Simulation summary

GGA-PBEsol run on Sn2CGe [Pmm2], at 4.5 GPa finished: N(E) within ~0.2 eV of EF = 0.271 states/eV per atom, Fermi-surface average of vF = 8.107 10⁵ m/s
MS2 run on Ta-Mo-Co compound TaMoCo6 [P-6m2] finished: N(E) within ~0.2 eV of EF = 0.842 states/eV per atom